Calculated properties

Task: estimate the ωB97M-V//PBE0-D3(BJ) result for the gas-phase reaction S(NEtMe)2 → S(NHMe)(NEtMe) + C2H4 (remark: not checked against measurements).
Answer: molar enthalpy of reaction, Δ_rH_m, at 298 K 82.2 kJ/mol, Gibbs energy change on reaction at 298 K and 1 bar 32 kJ/mol, Gibbs energy change on reaction at 500 K and 1 bar -3 kJ/mol and Gibbs energy change on reaction at 700 K and 1 bar -38 kJ/mol

Q: What does r2SCAN+rVV10 give for a surface Ti atom (bonded to 8 Si, and to C of the adsorbate; level with the adsorbate-free surface's top heavy atom) beside reacted GaEt3 (split into C4H10Ga (on Si and Ti) and C2H5 (on Si and Ti)) on bare TiSi₂ (001) substrate (C54 phase) (coverage 0.64 per nm²) (remark: the thin slab distorts; the surface is metastable, as it has a lower form; other products may be lower)?
A: The shortest Ti–Si bond is 2.55 Å, the longest Ti–Si bond is 3.00 Å and the Ti(surface)-C(adsorbate) bond distance is 2.68 Å.